Simulation summary

Compound & Symmetry & System & Method & Remark & Result \\
\hline
gas-phase oxygen transfer Ir(hfac)(CO)2 + N2O → IrO(hfac)(CO)2 + N2 & - & hfac: hexafluoroacetylacetonate & ωB97X-D3(BJ) & - & relative entropy ΔS of the singlet TS in step 2 of 2 at 298 K and 1 bar (separated reactants as zero) -133.4 J/(mol K); ZPE contribution to ΔH‡ referenced to infinitely separated reactants (singlet channel, step 2 of 2) -8.3 kJ/mol \\
surface-fluorinated monoclinic HfO$_2$(-111) (F areal density 18.3 nm⁻²) & - & one impact of a neutral 50 eV Kr atom, polar angle 0°, aim 0.1 Å from highest Hf, trajectory clearing F at 1.8 Å above the top by 0.54 Å and Hf at the top by 0.10 Å, T$_{slab}$ = 0 K, depth origin at the host's highest atom, positive downward & r2SCAN molecular dynamics & one trajectory, not a mean & ΔPE at 1.2 fs -0.01 eV; ΔPE at 7.3 fs 0.16 eV; ΔPE at 13.4 fs 1.91 eV; ΔPE at 19.8 fs 9.20 eV; ΔPE at 27.6 fs 8.61 eV; ΔPE at 36.5 fs 16.87 eV \\
bare β-Si3N4(0001) & - & O atom (bonded to C, and to Si of the surface; O-C 1.34 Å, O-surface Si 1.65 Å) of intact adsorbed dicobalt hexacarbonyl tert-butylacetylene, coverage 0.67 per nm² & HSE06 ΔSCF on r2SCAN+rVV10 geometries & its lab check passed, but had no case like this; the surface is metastable, as it has a lower form; partly dissociated, with a bond stretched by over 18%; at best metastable, as a reacted form is lower; a bond of the surface opens & E$_B$(O 1s) (adsorbate-free surface E$_{vac}$ = 0, calibrated to one experimental line) 538.42 eV \\
Si–O bond cleavage in SiF$_3$-OSiH$_3$ (a cluster model of SiO$_2$) by HF$_2$⁻ in aqueous solution & - & extra explicit waters: 6, etchant: 1 M, mechanism: associative & PBE0-D3(BJ)/SMD//B3LYP-D4 & this method missed its lab check; in ωB97M-V/SMD it lies below a neighboring minimum, so is no barrier from that side & Gibbs free energy change at 25 °C from the isolated reactants to the third transition state (transfer of hydrogen) -29.4 kJ/mol \\
Ca on Ga's site near the interface of Al2O3 on GaN(0001) & - & 3.3 Å into the GaN from interface 1, the Ga face, (0001), of GaN against Al2O3 & TASK & one site in one model; a metastable level in HSE06; the same calculation in HSE06 missed its lab check & 0/-1 trap level above the GaN valence band edge 0.29 eV \\
the reaction Al(CH3)2Cl2* → Al(CH3)Cl2* + CH3* on Al/Cu-terminated θ-CuAl2(101) & - & - & harmonic transition-state theory on RPBE//rev-vdW-DF2 & DFT didn't follow the whole path & log10 k$_{fwd}$ (s⁻¹) at 200 °C 4.2; log10 k$_{fwd}$ (s⁻¹) at 300 °C 5.6; log10 k$_{fwd}$ (s⁻¹) at 400 °C 6.6; log10 of the reverse reaction rate per site in s⁻¹ at unit coverages and 300 °C 3.6 \\
α-Al2O3 & R-3c & Bi on Al's site, charge +1, spin 1/2, about C3 symmetry, nucleus: Al with 6 O at 1.80 to 1.98 Å, 2.96 Å from the atom with the most spin, mean of 3 alike & PBEsol on HSE06 geometries & - & ²⁷Al C$_Q$ -3.54 MHz; spin density integrated over the atom's Voronoi cell -0.001 electrons \\
solid Fe(hfac)2 & - & molecular crystal, space group C2/c, 4 formula units per primitive cell, an ordered model of a disordered crystal & rev-vdW-DF2 & this method missed its lab check on differences between like compounds; this functional's sublimation energies depend on the pseudopotentials & sublimation energy excluding zero-point and thermal contributions 108.4 kJ/mol; subl. enthalpy (298 K, ΔE$_{static}$ − 2RT approximation) 103.5 kJ/mol; crystal dissociation energy into unrelaxed monomers 117.1 kJ/mol; single-molecule energy change on optimisation in vacuo from the solid-state geometry -8.7 kJ/mol \\